Q: What does DFT-r2SCAN give for WNi3Rh in P21/m?
A: The mean net atomic charge of W from Bader analysis is 0.91 e, the mean net atomic charge of Ni from Bader analysis is -0.18 e and the mean net atomic charge of Rh from Bader analysis is -0.38 e.

Task: estimate the DFT-r2SCAN result for CaCo2AsP in I4mm, #107.
Answer: mean net atomic charge of Ca from Bader analysis 1.40 e, mean net atomic charge of Co from Bader analysis 0.03 e, mean net atomic charge of As from Bader analysis -0.69 e and mean net atomic charge of P from Bader analysis -0.77 e

Task: estimate the DFT-r2SCAN result for Y2RhGe2 in C2/m, #12.
Answer: mean net atomic charge of Y from Bader analysis 1.66 e, mean net atomic charge of Rh from Bader analysis -1.26 e and mean net atomic charge of Ge from Bader analysis -1.03 e

Q: What does r2SCAN+U+rVV10 give for TlCdFe2I8 in P1, #1?
A: The mean net atomic charge of Tl from Bader analysis is 0.64 e, the mean net atomic charge of Cd from Bader analysis is 0.89 e, the mean net atomic charge of Fe from Bader analysis is 1.09 e and the mean net atomic charge of I from Bader analysis is -0.46 e.

Q: What does DFT-r2SCAN give for Y2AuGe in P2_1/m, #11?
A: The mean net atomic charge of Y from Bader analysis is 1.71 e, the mean net atomic charge of Au from Bader analysis is -1.79 e and the mean net atomic charge of Ge from Bader analysis is -1.64 e.

Q: What does DFT-r2SCAN give for La3Ni2Zn2Si4 in Immm?
A: The mean net atomic charge of La from Bader analysis is 1.46 e, the mean net atomic charge of Ni from Bader analysis is -0.52 e, the mean net atomic charge of Zn from Bader analysis is -0.40 e and the mean net atomic charge of Si from Bader analysis is -0.63 e.

Q: What does r2SCAN+rVV10 give for C12H10BrNO in P-1?
A: The mean net atomic charge of C from Bader analysis is 0.15 e, the mean net atomic charge of H from Bader analysis is 0.09 e, the mean net atomic charge of O from Bader analysis is -1.19 e, the mean net atomic charge of N from Bader analysis is -1.31 e and the mean net atomic charge of Br from Bader analysis is -0.17 e.

Task: estimate the DFT-r2SCAN result for RhIr6Pt in P4/mmm.
Answer: mean net atomic charge of Rh from Bader analysis 0.18 e, mean net atomic charge of Ir from Bader analysis -0.01 e and mean net atomic charge of Pt from Bader analysis -0.14 e

Q: What does DFT-r2SCAN give for Y2Pt5Ga in I4mm, #107?
A: The mean net atomic charge of Y from Bader analysis is 1.82 e, the mean net atomic charge of Pt from Bader analysis is -0.79 e and the mean net atomic charge of Ga from Bader analysis is 0.30 e.

Task: estimate the DFT-r2SCAN result for FePd6In in P4/mmm, #123.
Answer: mean net atomic charge of Fe from Bader analysis 0.86 e, mean net atomic charge of Pd from Bader analysis -0.28 e and mean net atomic charge of In from Bader analysis 0.83 e

Q: What does DFT-r2SCAN give for La2Pd4Ga3Bi in P-4m2, #115?
A: The mean net atomic charge of La from Bader analysis is 1.63 e, the mean net atomic charge of Pd from Bader analysis is -0.90 e, the mean net atomic charge of Ga from Bader analysis is 0.14 e and the mean net atomic charge of Bi from Bader analysis is -0.09 e.

Task: estimate the DFT-r2SCAN result for SrIrAgGe in P4/nmm.
Answer: mean net atomic charge of Sr from Bader analysis 1.40 e, mean net atomic charge of Ir from Bader analysis -0.82 e, mean net atomic charge of Ag from Bader analysis -0.46 e and mean net atomic charge of Ge from Bader analysis -0.12 e

Task: estimate the r2SCAN+rVV10 result for Ag2IBr in I-42d, #122.
Answer: mean net atomic charge of Ag from Bader analysis 0.41 e, mean net atomic charge of I from Bader analysis -0.32 e and mean net atomic charge of Br from Bader analysis -0.50 e

Q: What does r2SCAN+rVV10 give for TlGeS2 in Pnma, #62?
A: The mean net atomic charge of Tl from Bader analysis is 0.64 e, the mean net atomic charge of Ge from Bader analysis is 1.11 e and the mean net atomic charge of S from Bader analysis is -0.87 e.

Task: estimate the r2SCAN+U result for mullite-type PrMn2O5.
Answer: mean net atomic charge of Pr from Bader analysis 2.27 e, mean net atomic charge of Mn from Bader analysis 1.90 e and mean net atomic charge of O from Bader analysis -1.21 e

Q: What does DFT-r2SCAN give for V2Ni8Pt in C2/m, #12?
A: The mean net atomic charge of V from Bader analysis is 1.20 e, the mean net atomic charge of Ni from Bader analysis is -0.17 e and the mean net atomic charge of Pt from Bader analysis is -1.01 e.

Q: What does DFT-r2SCAN give for V12Al3Sn in Pmmm?
A: The mean net atomic charge of V from Bader analysis is 0.20 e, the mean net atomic charge of Al from Bader analysis is -0.37 e and the mean net atomic charge of Sn from Bader analysis is -1.32 e.

Task: estimate the DFT-r2SCAN result for Fe2Co3 in I4/mmm, #139.
Answer: mean net atomic charge of Fe from Bader analysis 0.26 e and mean net atomic charge of Co from Bader analysis -0.18 e

Q: What does DFT-r2SCAN give for Sr2RhAgN in P4/mmm, #123?
A: The mean net atomic charge of Sr from Bader analysis is 1.37 e, the mean net atomic charge of Rh from Bader analysis is -0.36 e, the mean net atomic charge of Ag from Bader analysis is -1.03 e and the mean net atomic charge of N from Bader analysis is -1.34 e.

Q: What does DFT-r2SCAN give for Ba2Ge2Si in C2/m, #12?
A: The mean net atomic charge of Ba from Bader analysis is 1.20 e, the mean net atomic charge of Ge from Bader analysis is -0.96 e and the mean net atomic charge of Si from Bader analysis is -0.48 e.

Task: estimate the DFT-r2SCAN result for Sc6NiPd5 in Immm, #71.
Answer: mean net atomic charge of Sc from Bader analysis 1.58 e, mean net atomic charge of Ni from Bader analysis -1.43 e and mean net atomic charge of Pd from Bader analysis -1.61 e

Q: What does DFT-r2SCAN give for BaCu2O2 in I41/amd?
A: The mean net atomic charge of Ba from Bader analysis is 1.51 e, the mean net atomic charge of Cu from Bader analysis is 0.51 e and the mean net atomic charge of O from Bader analysis is -1.26 e.

Task: estimate the r2SCAN+rVV10 result for C12H26Br2N2O2 in P-1, #2.
Answer: mean net atomic charge of C from Bader analysis 0.19 e, mean net atomic charge of H from Bader analysis 0.15 e, mean net atomic charge of O from Bader analysis -1.19 e, mean net atomic charge of N from Bader analysis -1.12 e and mean net atomic charge of Br from Bader analysis -0.73 e

Task: estimate the r2SCAN+U result for Np2NCl3 in C2/m, #12.
Answer: mean net atomic charge of Np from Bader analysis 1.97 e, mean net atomic charge of N from Bader analysis -1.72 e and mean net atomic charge of Cl from Bader analysis -0.74 e